Crystal & Symmetry & Case & Functional & Remark & Isotropic hyperfine coupling constant of ⁶⁷Zn [MHz] & ⁶⁷Zn dipolar hyperfine coupling T (A∥ = a$_{iso}$ + 2T) [MHz] \\
\hline
wurtzite ZnO & - & Zn-site Au (AuZn), charge 0, spin 1/2, about Cs symmetry, nucleus: Zn with 4 O at 1.95 to 2.02 Å, 2.97 Å from the atom with the most spin, mean of 2 alike & r²SCAN on HSE06 geometries & the isotropic part lacks core polarization & -7.47 & -0.73 \\
InGaZnO$_4$ & P2/m, monoclinic & Ga-site Mn (MnGa), Ga and Zn ordered in rows, charge 0, spin 2, about Cs symmetry, nucleus: Zn with 4 O at 1.97 to 2.03 Å, 3.13 Å from the atom with the most spin, mean of 2 alike & r²SCAN on HSE06 geometries & the isotropic part lacks core polarization & 2.40 & 0.17 \\
Si-I & - & Zn interstitial defect ($\mathrm{Zn_{i}}$), charge +1, spin 1/2, about Td symmetry, nucleus: Zn with 10 Si at 2.47 to 2.77 Å, part of the defect and with the most spin & DD-PBE0 on HSE06 geometries & probably depends on the cell's size; the isotropic part lacks core polarization & 676 & 0.00 \\